Simulation summary

Formula  Symmetry  Case  Functional  Remark  Result
gaseous HfCl3(O2CH)  -  name: trichloro(formato)hafnium  CCSD(T)//ωB97X-D3(BJ)  not checked against measurements  vertical IE 11.62 eV; adiabatic IP 10.71 eV; VEA 0.48 eV; adiabatic electron affinity EA_ad 1.02 eV; negative-ion vertical detachment energy 2.48 eV
amorphous In-Ga-Zn oxide (In:Ga:Zn = 3:2:1)  -  In atom (bonded to 6 O; 3.96 Å from the defect) at an O vacancy with two H 2.1 and 4.1 Å away (charge +2; as one H on metal and a hydroxyl; the missing O was bonded to 1 In and 2 Ga; the metals nearest to the vacant site are Ga at 2.4 Å, In at 2.5 Å, Ga at 2.6 Å, In at 3.2 Å and In at 3.3 Å)  r2SCAN  such values missed their lab check, which had only other elements; a learned potential made the glass  C_Q(¹¹⁵In) 132 MHz; electric field gradient asymmetry parameter 0.82
sapphire (Al2O3)  -  vacancy–F complex (V_O–F_O), net spin 0 μB at charge -1 and 1 μB at charge -2  r²SCAN + one-dimensional multiphonon theory with HSE06 coupling  a lower electronic state was found; the same atoms are lower as another defect; from an extrapolated curve; such values missed their lab check badly, and real capture can be far faster  electron trapping cross-section at room temperature, direct multiphonon mechanism, trap charge -1 before capture 3.3e-22 cm²
H abstraction from HCOOH* forming HCOO* and H* on Mo(321) functionalized with 1.8 acac per nm²  -  1.67 nm² cell, acac: acetylacetonate  rev-vdW-DF2  this method missed its lab check on clean surfaces' barriers; the layer has a lower arrangement that the search missed; any barrier to entering the layer is left out  transition-state energy relative to the gas-phase reactant -1.31 eV
a-ZrF4  -  reaction ZrBr* + F* + SiBr4(g) → ZrBr2* + SiFBr3(g) at a top Zr atom (originally bonded to 6 F), 1.39 nm² cell  RPBE//r²SCAN+rVV10  not checked against measurements; one site of one small amorphous model  reaction energy ΔE for taking up the ligand 0.28 eV
SiO2(101) (α-cristobalite, 4.9 single silanols/nm²)  -  band of the O-H stretch of hydrogen-bonded OH bonded to Si (the 3rd highest in wavenumber of 4 such; one mode per cell) at the reacting site before the step Si-O-H* + HfCl4 → Si-O-HfCl3* + HCl (earlier: SiCl4 binds at O-H and loses Cl as HCl, then H2O replaces the grafted group's Cl with OH, releasing HCl (three times)), 1.6 nm² cell  r²SCAN+rVV10  not checked against measurements  absolute IR intensity A per cell (E-field perpendicular to the surface) 83 km/mol
structural model 2 of SiO2 on (001)-oriented Si  -  Si atom (bonded to 2 O at 1.61 to 1.62 Å, 1 Cl at 2.04 Å and 1 Si at 2.36 Å; bonded to the added Cl; 0.8 Å into the Si from the interface) at a regular Si-Si bond with added Cl (charge 0; spin moment 1 μB; 1.0 Å into the Si from the interface) in a stack  PBEsol ΔSCF on HSE06 geometries  atoms' shifts narrowly missed their lab check; one small model of the interface; the mean of any spin-split line; the named bond stays whole, and another breaks; the frozen core made Si's shifts 12% too large in test molecules  Si 2p core-level shift relative to the same atom in the defect-free structure 0.65 eV
rutile GeO2  -  Fe-for-Ge substitution (Fe_Ge), net spin 4 μB at charge 0 and 5 μB at charge -1, in a metastable form at charge 0  HSE06 + one-dimensional multiphonon theory  from an extrapolated curve; other routes probably dominate; such values missed their lab check badly, and real capture can be far faster  direct multiphonon-emission cross section for valence-band hole capture at room temperature, q = -1 3.7e-21 cm²; direct multiphonon-emission cross section for valence-band hole capture at 150 K, q = -1 7.6e-21 cm²; direct multiphonon-emission cross section for valence-band hole capture at 450 K, q = -1 2.3e-21 cm²; nonradiative hole capture coefficient at room temperature, direct multiphonon emission, for a centre initially in charge state -1 3.8e-14 cm³/s; activation energy of the hole capture cross section near 300 K for charge state -1 -0.03 eV
intact Si-Si bond near the interface of SiO2 atop strain-relaxed Si0.25Ge0.75(001)  -  0.7 Å into the Si0.25Ge0.75 from interface 2, total charge 0, reaction: Si-Si + H2O → Si-OH + H-Si  r2SCAN  one path at one site in one model; the bonds that change differ from those named; the reactants have a lower arrangement; not checked against measurements  activation barrier in the forward direction 1.73 eV; energy of the final state relative to the initial state 0.19 eV
gas-phase dissociative ionization e⁻ + BMe2Ph → BMe2⁺ + Ph + 2 e⁻  -  -  PBE0-D3(BJ)//ωB97X-D3(BJ)  not checked against measurements  thermodynamic threshold energy at 0 K 10.89 eV
GaInO4Zn  R3m, rhombohedral  Sr-for-Ga substitution (Sr_Ga), ordered model, charge -1, no free-carrier scattering, 1e20 defects/cm³  r²SCAN + T-matrix and Boltzmann transport  this method missed its lab check on dopants that give free carriers; the defect's scattering is probably a little low; the real, disordered material conducts heat much less well  ⟨τ_ph-def⁻¹⟩ at 0.5 THz 0.028 ns⁻¹; ⟨τ_ph-def⁻¹⟩ at 1 THz 0.58 ns⁻¹; ⟨τ_ph-def⁻¹⟩ at 1.5 THz 5.5 ns⁻¹; ⟨τ_ph-def⁻¹⟩ at 2 THz 140 ns⁻¹; ⟨τ_ph-def⁻¹⟩ at 3 THz 71 ns⁻¹; ⟨τ_ph-def⁻¹⟩ at 4 THz 73 ns⁻¹
Cl_O in amorphous Ga-Zn oxide (Ga:Zn = 2:1)  -  -  r2SCAN  a learned potential made the glass; not checked against measurements; some of its traps are shallow in r2SCAN, and may ionise in a larger cell  SD of the (+1/-1) CTL over sites 0.34 eV
β-Si3N4(0001) terminated with 6.0 NH2 and 6.0 NH groups per nm²  -  reaction N-H* + Ge(NMe2)4 → N-Ge(NMe2)3* + HNMe2 (first ligand exchange), 1.50 nm² cell  HSE06-D3(BJ)//r²SCAN+rVV10  -  calculated thin-slab E_g including surface states prior to reaction 4.14 eV; pre-reaction HOMO level of the slab relative to E_vac -4.86 eV; slab ε_LUMO referenced to the vacuum level (before reaction) -0.72 eV; calculated transition-state bandgap of the thin slab with surface states included 3.95 eV; calculated electronic gap of the thin slab model with its surface states following the reaction and release of any volatile product 4.24 eV; position of the slab's highest filled level on the vacuum scale following the reaction and release of any volatile product -5.10 eV
N on O's site near the interface of amorphous HfO2 on amorphous InGa3Zn2O8  -  0.6 Å into the amorphous InGa3Zn2O8 from interface 1  HSE06  one site in one model; a metastable level; the glass itself may hold the carrier; includes a wider rearrangement of the stack; an unsure charge correction; this method missed its lab check  E(+5/+4) − E_V, with E_V of amorphous InGa3Zn2O8 2.67 eV
a-In-Ga-O (cation ratio In:Ga = 1:2)  -  O atom (bonded to 1 In and 3 Ga; to 2 In and 2 Ga without the defect; 3.79 Å from the defect) at an O vacancy (charge +2; the missing O was bonded to 2 In and 1 Ga; nearest metals In at 1.6 Å, Ga at 2.6 Å, In at 2.6 Å, Ga at 3.1 Å and Ga at 3.6 Å)  r2SCAN  not checked against measurements; a learned potential made the glass; includes a lasting rearrangement of the glass; without the cell's charged background, about 0.2 eV higher per unit of positive charge; with the core hole its sign may differ  O 1s BE shift (initial state only) vs. mean O BE of the defect-free film -0.51 eV; O 1s binding energy shift without final-state effects, relative to the same atom in the absence of the defect -0.09 eV
a-In-Zn-O (cation ratio In:Zn = 5:1)  -  O atom (bonded to 1 In and 3 Zn; 2.51 Å from the defect) at an O vacancy holding two H (charge 0; as two H on metals; the missing O was bonded to 2 In and 1 Zn; nearest metals Zn at 2.0 Å, In at 2.2 Å, In at 2.5 Å, Zn at 2.7 Å and In at 3.5 Å)  LAK on r²SCAN geometries  such values missed their lab check; a learned potential made the glass; includes a lasting rearrangement of the glass  ¹⁷O C_Q 1.04 MHz
hexagonal La2O3  -  Zr–Hf complex (Zr_La–Hf_La), in its lowest form at each charge  r2SCAN  the supercell may bias an open shell's anisotropy; not checked against measurements  strain derivative of the defect formation energy, dE_f/dε, for biaxial tension in the (001) plane, q = -1, E_F at the VBM 154 meV/%; strain derivative of the defect formation energy for uniaxial stress along [100] (tensile strain positive), charge state -1, E_F at the VBM, minimum over defect orientations -59 meV/%; max. dE_f/dε over orientations (uniaxial stress ∥ [100], tensile ε > 0, q = -1, E_F = E_VBM) 74 meV/%
reaction Al(C2H5)* → Al* + C2H5* on Al-terminated D023-ZrAl3(110)  -  -  RPBE//rev-vdW-DF2  this method puts whole depositions too far uphill  ΔE_r (each adsorbed species calculated separately) 0.19 eV
Al2SiO5 (amorphous)  -  reaction Al-O + NH3 → Al-NH2 + H-O of one molecule with one Al-O bond, at one 1.8 Å bond picked as typical, with the attacked Al bonded to 4 O, and the leaving O to 3 Al at angles of 123° and 127° to the bond  r²SCAN on r²SCAN+rVV10 geometries  the same calculation in r2SCAN+rVV10 missed its lab check on reaction energies; a learned potential made the glass; other bonds change too; the search is unsure in glasses with a metal; the attacked bond doesn't fully break  reaction energy ΔE referenced to the isolated molecule and the bare glass, negative if favorable 2.60 eV
Rh(acac)(CO)2(a) → Rh(CH3C(O)CHC(CH2)O)(CO)2(a) + H(a) over Rh(211) with 5.6 nm⁻² of preadsorbed Al  -  1.78 nm² cell, acac: acetylacetonate  rev-vdW-DF2  this method missed its lab check on clean surfaces' barriers; the clean surface's value is doubtful; it binds differently on the clean surface  coverage-induced shift of the transition-state energy from its clean-surface value, both relative to the gas phase -0.71 eV
surface reaction SiBrCl* → SiCl* + Br* over ZrSi2(021), Si-terminated, axes c < a < b  -  -  rev-vdW-DF2  -  TS Si···Br distance (bond cleavage) 2.82 Å; modulus of the imaginary harmonic frequency of the transition structure on a rigid slab 84 1/cm; transition-state net Bader charge of the adsorbate -0.67 e; zero-point vibrational energy correction to the forward reaction barrier -0.01 eV
gas-phase ligand exchange Pt(MeCp)(CH3)3 + Al(C2H5)3 → Pt(C2H5)(MeCp)(CH3)2 + Al(C2H5)2(CH3)  -  -  r²SCAN-D4//ωB97X-D3(BJ)  not checked against measurements; a lower saddle may exist  enthalpy of the singlet transition state for step 1 of 2 relative to the separated reactants at 298 K 47.7 kJ/mol
O-covered buckled-dimer Si0.5Ge0.5(100)-p(2×2) (0.8 O per nm², starting from the bare surface)  -  removal of one surface atom as GeO(g), 1.23 nm² cell  rev-vdW-DF2//r²SCAN+rVV10  not checked against measurements; a rebuilt layer, which a real surface needn't reach; an upper bound; one random arrangement of the alloy  minimum removal energy over the sites sampled, any ligands coming from the surface 4.13 eV
bare W(110)  -  band of the C-C stretch of CH3 bonded to C (mixed with the rock of CH3 bonded to C; skeletal bend at S bonded to C and three W; one mode per cell) at the reacting site after the step EtSH → SEt* + H* (EtSH dissociates at a bond to H), 1.1 nm² cell  PBEsol  the product may have lower forms  mean length of the bonds involved in the stretch 1.508 Å
hydroxylated m-ZrO2(-111) (2.3 terminal OH, 2.3 bridging OH and 2.3 H2O per nm²)  -  reaction O-H* + MgCp2 → O-Mg(C5H5)* + CpH (first ligand exchange), 1.33 nm² cell  r²SCAN+rVV10  -  difference in zero-point energy between the transition state and the separated reactants -0.14 eV; change in the reaction energy on including ZPE, for separated reactants going to separated products -0.05 eV
baddeleyite-type HfO2  -  Li–C complex (Li_i–C_O), charge 0, spin 1/2, on the O site with 4 Hf at a mean 2.20 Å, about C1 symmetry, nucleus: Hf with 6 O at 2.03 to 2.25 Å and 1 C at 2.31 Å, 2.31 Å from the atom with the most spin  HSE06  the isotropic part lacks core polarization  isotropic component of the ¹⁷⁷Hf hyperfine tensor 127 MHz; dipolar ¹⁷⁷Hf hyperfine coupling constant T (A∥ = a_iso + 2T) 17.8 MHz
Ru(CO)4 on the (0001) surface of ruthenium precovered with 9.8 hydrogen atoms per nm²  -  1.02 nm² cell  rev-vdW-DF2  a ligand is bound by another atom than usual; it may split as it lands  intra-adsorbate Ru–O bond length 2.31 Å
rutile GeO2 (P42/mnm) doped with Cl on 1.04% of the O sites (7.5×10²⁰ cm⁻³)  -  periodic array of neutral dopants, at the undoped r2SCAN lattice, no spin-orbit coupling  TASK on r²SCAN geometries  not checked against measurements  E_F relative to the CB edge 0.811 eV
OH/H-terminated GaAs(110) (one OH on each surface Ga, one H on each surface As)  -  band of the O-H stretch of weakly hydrogen-bonded OH bonded to Ga (one mode per cell) at the reacting site after the step O-H* + MoO2Cl2 → O-MoO2Cl* + HCl, 1.4 nm² cell  r²SCAN+rVV10  the product may have lower forms  mean length of the bonds involved in the stretch 0.968 Å; Cartesian spring constant between the bonded atoms along the internuclear axis 47.8 eV/Å²; H···O hydrogen-bond length 2.49 Å
anatase TiO2  I41/amd  Mn on Ti's site, charge +1, spin 2, about Cs symmetry, nucleus: Mn with 6 O at 1.84 to 1.94 Å, part of the defect and with the most spin  PBEsol on HSE06 geometries  transition-metal guests' couplings missed their lab check; a lower, rearranged state exists; a state with opposed spins is lower; the ground state is unsure; not a gapped ground state in this method; the orbital term is left out, and may be large  ⁵⁵Mn isotropic hyperfine coupling constant -93.1 MHz; ⁵⁵Mn anisotropic hyperfine coupling b (A∥ = a + 2b) 1.74 MHz
AlMo3  Pm-3n, cubic  K diffusion via vacancies, on Mo's site, paired with a vacancy of Mo  RPBE on r²SCAN geometries  not checked against measurements  impurity–vacancy binding energy (positive if attractive) 2.63 eV
CH4* dissociation to CH3* + H* on the Co/Si termination of CoSi(100), CH3-precovered at 6.8 nm⁻²  -  1.17 nm² cell  harmonic transition-state theory on r²SCAN+rVV10//rev-vdW-DF2  the same calculation in rev-vdW-DF2 missed its lab check on clean surfaces' barriers; the slab's lower magnetic state isn't used  decadic logarithm of the forward rate coefficient in s⁻¹ at 200 °C 0.2; decadic logarithm of the forward rate coefficient in s⁻¹ at 300 °C 1.9; decadic logarithm of the forward rate coefficient in s⁻¹ at 400 °C 3.1; log10 of the reactive uptake coefficient at 300 °C, excluding site blocking by the layer -9.7